Computed values

Compound	Symmetry	System	Functional	Remark	Result
cubic Si	Fd-3m, no. 227	Au replacing Si at a full screw dislocation, Burgers vector 1/2⟨110⟩, line along ⟨110⟩, core structure: glide set, reconstructed with a double period, one defect per 15.4 Å of line	r²SCAN	-	Au nearest-neighbour distance at the dislocation core (q = 0) 2.42 Å; net atomic charge of Au at the dislocation core from Löwdin population analysis, charge state 0 0.66 e; Hirshfeld magnetic moment of Au at the dislocation core in charge state 0 0.12 μ_B; lowest-energy site to core center distance (q = 0) 2.8 Å; excess Voronoi cell volume in the defect-free core at its preferred segregation site (charge state 0) 4.8 %
Au atom dissolved interstitially in amorphous HfO₂	-	net charge 0, mean of per-cell minimum-energy sites	r²SCAN	this method missed its lab check; a learned potential made the glass	nearest-neighbor distance of Au 2.40 Å
Au atom dissolved interstitially in amorphous Si₃N₄	-	net charge 0, mean of per-cell minimum-energy sites	r²SCAN	this method missed its lab check; a learned potential made the glass; the guest binds to a flaw of the glass in some cells	nearest-neighbor distance of Au 2.21 Å